DFT results

We ran revTPSS on orthorhombic NbV2Sn6 (C222) (remark: doubtful: it includes the strain energy of another functional's geometry) and found that its E_f is -0.11 eV atom⁻¹.
We ran PBEsol on NiRh2S4 (Fd-3m) and found that its E_f is -0.56 eV atom⁻¹.
When rhombohedral La8P3NS3 (R-3m) is calculated with optB88-vdW (remark: doubtful: it includes the strain energy of another functional's geometry), the E_f is -1.82 eV atom⁻¹.
We ran LDA on Ba2IrO4 (I4/mmm) and found that its E_f is -2.32 eV atom⁻¹.